Relaxed structures from a DFT study of O on C's site at the perfect 60° dislocation in C (Fd-3m)

They can include metastable forms and reference structures, such as a clean host or a free molecule. Learned potentials proposed many of the starting structures, and made any amorphous part.

The defect in the dipole's cell (C575O, charge +1, net moment 1 μB), relaxed in r2SCAN:
576
Lattice="12.0139 -12.4428 -0.6618 14.2418 12.4428 0.4701 0 0 10.0687" pbc="T T T"
C 15.686 -0.23 -0.063
C 17.054 0.347 -0.084
C 12.98 -10.642 0.025
C 14.509 -10.135 0.043
C 10.178 -2.405 0.029
C 14.497 -2.338 0.019
C 11.555 -1.851 -0.01
C 15.926 -1.783 0.02
C 10.149 -10.1 0.057
C 10.251 -8.56 0.097
C 14.615 -8.583 0.075
C 16.135 -8.087 0.108
C 11.711 -8.049 0.081
C 11.745 -6.506 0.091
C 16.153 -6.502 0.114
C 8.884 -6.015 0.147
C 13.198 -5.984 0.081
C 8.871 -4.512 0.131
C 13.164 -4.43 0.064
C 17.617 -4.356 0.136
C 10.269 -3.952 0.081
C 14.606 -3.897 0.063
C 7.422 -2.124 0.141
C 7.448 -6.5 0.221
C 17.644 -5.971 0.154
C 19.117 -3.778 0.184
C 19.063 -2.142 0.162
C 7.206 -0.684 0.198
C 6.018 -4.049 0.326
C 20.793 -1.669 0.322
C 4.585 -4.478 0.393
C 6.042 -2.592 0.359
C 25.501 -0.263 0.431
C 21.103 -0.129 0.393
C 22.685 0.318 0.44
C 3.331 -1.87 0.522
C 22.927 1.863 0.541
C 3.571 -0.317 0.632
C 0.763 0.254 0.637
C 5.083 0.115 0.695
C 20.218 2.535 0.704
C 20.236 4.012 0.742
C 21.671 4.452 0.67
C 5.441 1.658 0.755
C 18.809 6.477 0.841
C 7.201 2.148 0.905
C 18.85 2.062 0.935
C 7.14 3.774 0.884
C 8.642 4.354 0.931
C 17.392 4.482 0.924
C 8.614 5.966 0.914
C 17.378 5.99 0.91
C 10.333 1.779 1.044
C 11.76 2.332 1.044
C 16.081 2.391 1.03
C 11.653 3.891 1.001
C 15.991 3.936 0.978
C 13.094 4.422 0.999
C 13.062 5.976 0.983
C 10.106 6.496 0.954
C 14.515 6.496 0.973
C 14.551 8.04 0.984
C 10.125 8.081 0.961
C 16.01 8.549 0.966
C 11.644 8.576 0.993
C 11.752 10.128 1.026
C 16.113 10.092 1.007
C 13.282 10.634 1.043
C 9.233 -0.342 1.145
C 10.586 0.221 1.131
C 14.702 1.84 1.07
C 13.516 -0.264 1.179
C 17.834 -0.122 1.242
C 14.91 0.282 1.163
O 19.036 0.646 1.173
C 10.814 -10.628 1.294
C 12.304 -10.116 1.295
C 12.413 -8.568 1.328
C 13.901 -8.056 1.334
C 13.931 -6.499 1.342
C 10.999 -4.454 1.339
C 15.372 -4.404 1.341
C 12.417 -3.918 1.314
C 12.312 -2.363 1.268
C 16.736 -2.273 1.323
C 9.447 -1.922 1.284
C 13.718 -1.824 1.252
C 9.564 -8.034 1.378
C 9.594 -6.516 1.39
C 18.394 -6.503 1.438
C 11.026 -5.993 1.356
C 15.408 -5.979 1.358
C 8.167 -4.054 1.417
C 16.843 -3.849 1.364
C 8.13 -2.586 1.359
C 18.235 -1.655 1.352
C 6.731 -6.009 1.52
C 6.737 -4.532 1.532
C 19.876 -4.317 1.476
C 21.408 -3.824 1.548
C 21.485 -2.251 1.583
C 23.085 -1.776 1.63
C 3.892 -3.946 1.689
C 3.96 -2.429 1.739
C 5.364 -2.015 1.702
C 23.329 -0.233 1.683
C 24.85 0.268 1.703
C 20.699 0.525 1.689
C 22.298 2.421 1.841
C 7.131 -0.625 1.898
C 5.663 -0.5 1.935
C 1.421 -0.276 1.886
C 2.944 0.224 1.911
C 20.87 1.991 1.892
C 22.364 3.934 1.892
C 3.177 1.766 1.962
C 4.772 2.238 2.01
C 4.852 3.814 2.041
C 6.382 4.309 2.11
C 19.525 4.502 2.051
C 19.528 5.983 2.061
C 7.865 6.496 2.147
C 8.037 1.68 2.227
C 18.159 2.485 2.235
C 9.419 3.851 2.22
C 18.111 3.998 2.171
C 10.887 4.402 2.242
C 15.257 4.444 2.238
C 10.853 5.974 2.226
C 15.233 5.983 2.222
C 12.329 6.493 2.24
C 16.664 6.505 2.185
C 12.361 8.049 2.249
C 16.697 8.023 2.2
C 8.34 0.148 2.303
C 12.536 1.816 2.329
C 16.822 1.896 2.304
C 9.518 2.282 2.26
C 13.941 2.355 2.311
C 13.84 3.909 2.264
C 13.849 8.56 2.254
C 13.961 10.108 2.289
C 15.452 10.619 2.29
C 11.347 -0.29 2.423
C 12.737 0.255 2.408
C 12.979 -10.642 2.542
C 14.497 -2.338 2.537
C 11.555 -1.852 2.512
C 15.928 -1.784 2.543
C 15.7 -0.231 2.467
C 17.086 0.347 2.46
C 10.154 -10.098 2.574
C 14.507 -10.134 2.56
C 10.253 -8.558 2.614
C 14.615 -8.582 2.592
C 16.134 -8.086 2.625
C 11.712 -8.049 2.598
C 11.746 -6.505 2.607
C 16.152 -6.502 2.63
C 13.198 -5.984 2.598
C 13.164 -4.43 2.581
C 10.27 -3.953 2.603
C 14.605 -3.897 2.58
C 10.18 -2.406 2.551
C 7.385 -2.045 2.571
C 7.451 -6.5 2.74
C 8.887 -6.016 2.673
C 17.644 -5.971 2.67
C 8.874 -4.518 2.659
C 17.616 -4.358 2.653
C 19.117 -3.781 2.699
C 19.061 -2.148 2.687
C 6.021 -4.029 2.837
C 20.796 -1.677 2.837
C 4.588 -4.467 2.907
C 6.04 -2.554 2.861
C 25.506 -0.263 2.949
C 21.111 -0.142 2.915
C 3.338 -1.87 3.045
C 22.708 0.323 2.953
C 22.933 1.864 3.061
C 3.596 -0.323 3.164
C 5.183 0.117 3.232
C 0.76 0.253 3.154
C 20.223 2.542 3.246
C 21.675 4.455 3.191
C 5.473 1.66 3.277
C 20.241 4.016 3.26
C 7.197 2.142 3.423
C 7.142 3.774 3.404
C 8.642 4.353 3.449
C 17.384 4.505 3.434
C 8.615 5.965 3.431
C 17.374 6.004 3.42
C 18.809 6.487 3.355
C 18.876 2.03 3.522
C 16.072 2.397 3.546
C 11.651 3.89 3.518
C 15.986 3.943 3.492
C 13.093 4.422 3.516
C 13.062 5.976 3.501
C 10.107 6.495 3.471
C 14.514 6.497 3.49
C 14.551 8.041 3.502
C 10.127 8.079 3.479
C 16.011 8.55 3.484
C 11.646 8.574 3.51
C 11.756 10.126 3.543
C 16.116 10.092 3.528
C 10.539 0.22 3.636
C 10.322 1.776 3.558
C 14.696 1.844 3.585
C 11.755 2.329 3.561
C 13.284 10.633 3.56
C 9.145 -0.362 3.654
C 13.513 -0.263 3.69
C 14.9 0.282 3.677
C 10.815 -10.628 3.813
C 12.304 -10.116 3.813
C 12.413 -8.569 3.846
C 12.418 -3.918 3.832
C 12.313 -2.364 3.785
C 16.734 -2.291 3.842
C 9.428 -1.907 3.793
C 13.717 -1.824 3.769
C 17.914 -0.161 3.801
C 13.9 -8.057 3.852
C 9.567 -8.034 3.897
C 9.598 -6.519 3.909
C 13.93 -6.501 3.86
C 11.028 -5.993 3.874
C 15.406 -5.982 3.875
C 11.002 -4.454 3.857
C 15.369 -4.41 3.858
C 8.148 -4.014 3.92
C 16.837 -3.858 3.882
C 8.094 -2.501 3.86
C 18.216 -1.69 3.878
C 18.394 -6.502 3.956
C 6.733 -5.998 4.033
C 6.734 -4.52 4.044
C 19.877 -4.316 3.994
C 21.41 -3.824 4.065
C 21.493 -2.251 4.101
C 23.09 -1.777 4.145
C 3.9 -3.941 4.208
C 5.408 -2.007 4.228
C 23.333 -0.234 4.203
C 24.852 0.268 4.22
C 20.607 0.494 4.187
C 19.13 0.61 4.2
C 3.981 -2.421 4.261
C 1.417 -0.276 4.399
C 2.934 0.224 4.42
C 20.901 2.006 4.403
C 22.305 2.42 4.364
C 22.372 3.936 4.409
C 5.759 -0.533 4.514
C 3.175 1.767 4.473
C 4.773 2.241 4.524
C 4.851 3.816 4.556
C 6.382 4.312 4.626
C 19.522 4.521 4.562
C 19.528 5.996 4.574
C 18.127 2.576 4.726
C 9.417 3.847 4.737
C 18.092 4.043 4.673
C 10.852 5.973 4.743
C 15.232 5.985 4.74
C 7.865 6.497 4.664
C 16.665 6.508 4.704
C 16.7 8.027 4.719
C 8.036 1.658 4.756
C 12.534 1.817 4.844
C 16.808 1.913 4.808
C 9.517 2.274 4.778
C 13.939 2.356 4.828
C 13.839 3.911 4.782
C 10.886 4.4 4.759
C 15.256 4.446 4.755
C 12.329 6.492 4.758
C 12.361 8.049 4.767
C 13.849 8.56 4.772
C 13.96 10.107 4.807
C 15.449 10.618 4.806
C 11.344 -0.291 4.933
C 8.393 0.106 4.891
C 12.734 0.256 4.917
C 11.554 -1.851 5.024
C 15.665 -0.23 4.966
C 17.019 0.334 4.952
C 12.981 -10.643 5.061
C 10.152 -10.102 5.095
C 14.509 -10.136 5.078
C 10.253 -8.56 5.133
C 14.615 -8.583 5.11
C 16.134 -8.088 5.143
C 11.712 -8.049 5.116
C 11.746 -6.506 5.125
C 16.152 -6.503 5.148
C 13.197 -5.985 5.116
C 13.163 -4.431 5.099
C 10.269 -3.95 5.115
C 14.603 -3.899 5.098
C 10.178 -2.404 5.063
C 14.494 -2.341 5.054
C 15.92 -1.787 5.056
C 8.887 -6.009 5.181
C 17.643 -5.972 5.188
C 8.873 -4.508 5.165
C 17.615 -4.361 5.171
C 19.118 -3.781 5.219
C 19.053 -2.156 5.199
C 7.423 -2.123 5.176
C 7.206 -0.683 5.232
C 7.453 -6.491 5.254
C 4.585 -4.474 5.427
C 6.018 -4.046 5.36
C 6.042 -2.59 5.394
C 20.823 -1.666 5.353
C 21.185 -0.125 5.417
C 25.504 -0.263 5.469
C 22.697 0.309 5.477
C 3.331 -1.87 5.557
C 22.937 1.86 5.58
C 3.571 -0.317 5.666
C 5.082 0.115 5.73
C 0.763 0.253 5.673
C 20.22 2.584 5.734
C 21.677 4.467 5.703
C 5.44 1.658 5.789
C 20.244 4.04 5.768
C 19.05 0.676 5.901
C 7.201 2.148 5.939
C 18.836 2.119 5.937
C 7.14 3.774 5.918
C 8.615 5.966 5.948
C 17.372 6.005 5.945
C 18.807 6.485 5.875
C 11.652 3.892 6.036
C 15.985 3.945 6.011
C 8.642 4.354 5.966
C 13.093 4.423 6.034
C 17.382 4.508 5.956
C 13.062 5.977 6.018
C 10.107 6.496 5.989
C 14.514 6.497 6.008
C 14.55 8.041 6.019
C 10.127 8.079 5.996
C 16.01 8.55 6.002
C 11.646 8.574 6.028
C 16.113 10.092 6.042
C 10.332 1.78 6.079
C 14.695 1.844 6.103
C 11.759 2.333 6.079
C 16.07 2.399 6.06
C 11.756 10.126 6.063
C 13.284 10.633 6.079
C 9.233 -0.342 6.18
C 13.51 -0.263 6.212
C 17.856 -0.112 6.239
C 10.586 0.222 6.166
C 14.897 0.284 6.194
C 10.814 -10.629 6.331
C 12.303 -10.117 6.331
C 12.416 -3.918 6.349
C 12.311 -2.363 6.303
C 9.447 -1.921 6.319
C 13.716 -1.824 6.287
C 12.413 -8.569 6.364
C 13.9 -8.057 6.369
C 9.562 -8.035 6.412
C 9.595 -6.515 6.425
C 13.93 -6.5 6.377
C 11.026 -5.993 6.391
C 15.406 -5.98 6.392
C 10.999 -4.454 6.374
C 15.37 -4.407 6.375
C 16.839 -3.853 6.398
C 8.131 -2.585 6.394
C 16.737 -2.281 6.356
C 18.217 -1.663 6.379
C 18.394 -6.503 6.473
C 19.877 -4.318 6.511
C 8.168 -4.052 6.452
C 6.733 -6.004 6.554
C 6.738 -4.529 6.567
C 21.408 -3.822 6.583
C 21.489 -2.248 6.617
C 20.508 0.526 6.623
C 3.892 -3.946 6.725
C 5.364 -2.015 6.737
C 23.087 -1.776 6.666
C 23.329 -0.234 6.722
C 24.846 0.266 6.742
C 3.96 -2.429 6.775
C 7.131 -0.625 6.933
C 1.42 -0.277 6.923
C 2.943 0.224 6.947
C 20.859 2.001 6.898
C 22.284 2.413 6.87
C 22.363 3.933 6.922
C 5.663 -0.5 6.97
C 3.176 1.766 6.997
C 4.772 2.238 7.045
C 4.852 3.814 7.076
C 6.382 4.309 7.144
C 19.525 4.517 7.079
C 19.528 5.992 7.095
C 18.15 2.524 7.225
C 18.105 4.018 7.192
C 7.865 6.496 7.181
C 16.664 6.506 7.224
C 16.696 8.023 7.239
C 8.341 0.148 7.337
C 8.037 1.68 7.262
C 16.82 1.906 7.322
C 9.518 2.282 7.295
C 13.941 2.356 7.346
C 9.42 3.851 7.255
C 13.839 3.91 7.3
C 10.887 4.402 7.277
C 15.256 4.445 7.274
C 10.853 5.974 7.261
C 15.232 5.984 7.259
C 12.33 6.493 7.275
C 12.361 8.049 7.285
C 13.849 8.56 7.29
C 13.961 10.107 7.326
C 15.452 10.619 7.326
C 12.737 0.255 7.443
C 12.536 1.817 7.364
C 11.556 -1.852 7.547
C 11.348 -0.29 7.459
C 15.696 -0.225 7.484
C 17.073 0.357 7.457
C 12.979 -10.642 7.577
C 10.144 -10.103 7.608
C 14.506 -10.134 7.595
C 10.249 -8.561 7.648
C 14.615 -8.582 7.627
C 11.71 -8.05 7.632
C 11.745 -6.506 7.642
C 13.197 -5.984 7.633
C 13.164 -4.43 7.616
C 10.27 -3.953 7.638
C 14.606 -3.897 7.615
C 10.18 -2.406 7.585
C 14.498 -2.337 7.571
C 7.385 -2.045 7.606
C 15.929 -1.781 7.572
C 16.134 -8.086 7.659
C 16.152 -6.502 7.665
C 8.887 -6.016 7.707
C 17.644 -5.971 7.705
C 8.874 -4.517 7.693
C 17.616 -4.358 7.686
C 19.116 -3.778 7.732
C 19.06 -2.146 7.711
C 7.452 -6.498 7.774
C 4.588 -4.469 7.944
C 6.021 -4.029 7.872
C 6.04 -2.554 7.896
C 20.787 -1.664 7.864
C 21.086 -0.124 7.914
C 25.501 -0.263 7.986
C 22.661 0.315 7.978
C 3.339 -1.871 8.081
C 22.919 1.859 8.09
C 3.597 -0.324 8.2
C 0.758 0.253 8.19
C 20.225 2.561 8.246
C 21.674 4.458 8.221
C 5.183 0.116 8.267
C 5.474 1.659 8.312
C 20.243 4.024 8.285
C 18.873 2.048 8.44
C 7.142 3.774 8.439
C 18.81 6.484 8.392
C 7.197 2.141 8.457
C 15.99 3.94 8.528
C 8.642 4.353 8.484
C 17.389 4.493 8.471
C 8.615 5.966 8.466
C 13.062 5.976 8.536
C 17.377 5.998 8.462
C 10.106 6.496 8.506
C 14.515 6.496 8.526
C 14.551 8.04 8.538
C 10.125 8.081 8.513
C 16.011 8.549 8.521
C 11.645 8.575 8.546
C 10.323 1.776 8.594
C 14.701 1.843 8.619
C 11.756 2.329 8.597
C 16.077 2.396 8.574
C 11.651 3.889 8.554
C 13.093 4.421 8.552
C 11.753 10.127 8.58
C 16.116 10.092 8.564
C 13.282 10.633 8.597
C 9.145 -0.363 8.689
C 13.52 -0.263 8.726
C 10.54 0.22 8.671
C 14.91 0.284 8.708
C 19.1 0.64 8.749
C 10.809 -10.628 8.846
C 12.301 -10.117 8.847
C 12.314 -2.363 8.819
C 9.428 -1.908 8.827
C 13.719 -1.823 8.803
C 17.895 -0.137 8.787
C 12.412 -8.569 8.88
C 13.9 -8.057 8.886
C 9.562 -8.038 8.93
C 9.595 -6.522 8.943
C 13.93 -6.5 8.894
C 11.027 -5.995 8.909
C 15.407 -5.98 8.909
C 11.001 -4.455 8.891
C 15.371 -4.407 8.892
C 12.418 -3.918 8.866
C 16.839 -3.854 8.915
C 8.094 -2.502 8.895
C 16.739 -2.283 8.873
C 18.222 -1.675 8.901
C 18.394 -6.501 8.99
C 19.876 -4.314 9.027
C 8.148 -4.016 8.954
C 6.732 -6.004 9.068
C 6.733 -4.524 9.08
C 21.405 -3.819 9.099
C 21.483 -2.241 9.132
C 3.9 -3.944 9.243
C 23.079 -1.773 9.18
C 23.307 -0.233 9.23
C 20.52 0.517 9.209
C 3.982 -2.422 9.296
C 5.408 -2.008 9.262
C 24.84 0.269 9.254
C 1.417 -0.276 9.433
C 20.868 1.996 9.425
C 22.286 2.412 9.391
C 22.363 3.929 9.441
C 5.759 -0.534 9.548
C 2.934 0.224 9.455
C 3.175 1.767 9.508
C 4.773 2.241 9.558
C 4.852 3.816 9.591
C 19.526 4.504 9.597
C 19.528 5.985 9.612
C 18.15 2.503 9.745
C 18.109 4.004 9.711
C 6.382 4.312 9.661
C 7.864 6.498 9.698
C 16.668 6.501 9.741
C 8.036 1.657 9.79
C 16.817 1.898 9.84
C 9.517 2.273 9.813
C 9.417 3.847 9.772
C 13.842 3.909 9.817
C 10.886 4.399 9.794
C 15.26 4.442 9.791
C 10.852 5.973 9.778
C 15.235 5.982 9.776
C 12.329 6.492 9.792
C 12.36 8.049 9.802
C 16.701 8.023 9.755
C 13.848 8.56 9.807
C 13.959 10.107 9.841
C 15.448 10.619 9.841
C 8.393 0.105 9.925
C 12.538 1.816 9.879
C 13.944 2.354 9.862
C 11.347 -0.291 9.968
C 12.739 0.255 9.952
